Computed values

rhombohedral zirconium ditelluride (ZrTe2) (No. 166), 2D sheet, 4 layers by r2SCAN+D3(BJ) (remark: doubtful) -> vacuum work function 4.97 eV
NbV2Ga2 (C2/m), (001) surface, 9.7 Å film by HSE03 -> net magnetization 0.62 μB/atom
tetragonal Cu2PtFe (No. 119), (100) surface plane, 7.4 Å film by HSE03 -> net magnetization 0.92 μB/atom
Ba5Ta4O15 (P-3m1) by MACE-MPA-0+D3(BJ) (machine-learned potential) -> heat of formation -3.24 eV per atom
Hf5ZrVSb2 (Amm2) by r2SCAN -> density of states N(E) averaged over approximately E_F ± 0.4 eV 0.706 states/eV per atom, Voigt–Reuss–Hill shear modulus 52.42 GPa, polycrystalline Young's modulus (Hill) 136.8 GPa, highest zone-center phonon frequency of the computed cell 287.3 cm⁻¹, energy relative to the composition-weighted average of Zr6VSb2 and Hf6VSb2 in their P-62m forms 11.94 meV atom⁻¹, ν_VRH 0.304
1T-vanadium diselenide by BEEF-vdW -> density of states N(E) averaged over approximately E_F ± 0.4 eV 0.711 states/eV per atom, spin polarization near the Fermi level 41.19 %, max. atomic spin moment m_s 0.991 Bohr magnetons
tetragonal Au4Nb (No. 139), (101) surface plane, 8.6 Å film by HSE06 -> vacuum work function 4.76 eV
Ca2MgO3 (Immm) by HSE06 -> length of lattice vector a 3.237 Å, lattice parameter b 4.675 Å, lattice parameter c 9.792 Å
orthorhombic V2MoZr3Si3 (No. 38) by PBEsol -> theoretical VBM–CBM gap 0.00 eV
rhombohedral Ni5Pt3 (No. 160), Ag on the Ni site (site 3 of 5), 20% Ag by PBEsol+DMFT -> largest screened d-shell local moment in the paramagnetic phase 0.483 Bohr magnetons, maximum equal-time d-shell moment 1.056 Bohr magnetons
monoclinic Ni6FeHf2 (No. 12) by PBEsol -> net magnetization 0.30 μB/atom
ZrTeS4, Sb on the S site (next to 2 Te and 1 Zr) in a sheet, 1 in 48 by r2SCAN (remark: doubtful: the cells may differ in a second way, such as a distortion that only some of them made, so their differences needn't come from the stated change) -> length of lattice vector a 3.769 Å, lattice parameter b 6.608 Å, thickness excluding van der Waals radii 3.595 Å, average nearest-neighbor distance at the 3-coordinate dopant site 3.003 Å, ΔA_atom/A_atom 0.942 %
orthorhombic WTiB2 (No. 38), (110) surface plane, 4.4 Å film by PBEsol -> density of states N(E) averaged over approximately E_F ± 0.2 eV 0.674 states/eV per atom
tetragonal CuCaO2 (No. 123), Ag on the Ca site, 1 in 8 by SOGGA -> density of states N(E) averaged over approximately E_F ± 0.4 eV 0.358 states/eV per atom
monoclinic Al4Ga2N3P3 (No. 8) by WC -> theoretical electronic gap between occupied and empty levels 0.190 eV
orthorhombic InNi4Ca2Sb3 (No. 21) by AM05 -> density of states N(E) averaged over approximately E_F ± 0.4 eV 0.573 states/eV per atom
trigonal Ga4NP3 (No. 156), neutral antisite P on the N sublattice, 32-atom cell by r2SCAN -> theoretical electronic gap between occupied and empty levels 0.000 eV
hexagonal CuAu2 (No. 189), (10-10) surface plane, 19.5 Å film by PBEsol -> surface energy σ 1.24 J m-2
WAlO4 (C2/m), (110) surface, 14.5 Å film by PBEsol -> surface energy σ 1.56 J m-2
monoclinic Ga2Sr3GeSi (No. 5) by r2SCAN -> length of lattice vector a 6.362 Å, lattice parameter b 18.98 Å, lattice parameter c 4.186 Å
triclinic ordered Hf0.5Zr0.5Si2 (No. 2) by PBEsol -> density of states N(E) averaged over approximately E_F ± 0.4 eV 0.276 states/eV per atom, Voigt–Reuss–Hill shear modulus 102.1 GPa, polycrystalline Young's modulus (Hill) 245.4 GPa, highest zone-center phonon frequency of the computed cell 445.3 cm⁻¹, energy relative to the composition-weighted average of HfSi2 and ZrSi2 in their Cmcm forms -0.242 meV atom⁻¹, ν_VRH 0.202
HfSnSe4 (P21/m) by rev-vdW-DF2 -> theoretical smallest valence-to-conduction band gap at the same k-point 0.779 eV
tetragonal GaNi2Zr2Sb (No. 122), (110) surface plane, 4.2 Å film by MACE-MPA-0 (machine-learned potential) -> surface energy σ 1.58 J m-2
orthorhombic KH2MnPO5 (No. 31) by rSCAN (remark: not the ground state) -> max. atomic spin moment m_s 4.571 Bohr magnetons
monoclinic Cd5MgTe6 (No. 8), (010) surface plane, 20.6 Å film by PBEsol -> electron affinity χ 4.13 eV
HfS2Br2, Te on the S site (site 2 of 2) in a sheet, 1 in 12 by HSE06 -> length of lattice vector a 6.787 Å, lattice parameter b 12.08 Å, thickness excluding van der Waals radii 3.991 Å, average distance from the dopant site to its nearest neighbor 2.376 Å, ΔA_atom/A_atom 1.140 %
Ti2WNi (Cmmm) by HSE06 -> theoretical VBM–CBM gap 0.00 eV
zinc telluride (ZnTe), Ir on the Zn site, 1 in 16 by LDA (remark: doubtful: it includes the strain energy of another functional's geometry) -> substitutional energy 3.91 eV
MnNb2S4Se2 (P3m1) by rVV10 (remark: not the ground state) -> length of lattice vector a 3.390 Å, lattice parameter c 18.79 Å
Mg2ScZn (I4/mmm), (100) surface, 4.5 Å film by HSE06 -> density of states N(E) averaged over approximately E_F ± 0.2 eV 0.402 states/eV per atom
tetragonal CoMo4Nb5 (No. 123), (110) surface plane, 9.0 Å film by HSE06 (remark: doubtful: it includes the strain energy of another functional's geometry) -> surface energy σ 2.23 J m-2
rhombohedral Fr2HCl (No. 166), neutral Fr self-interstitial, 28-atom cell by HSE06 (remark: doubtful: the k-mesh, or the interpolation on it, may be too coarse) -> theoretical widest DOS gap near the Fermi level E_F 3.361 eV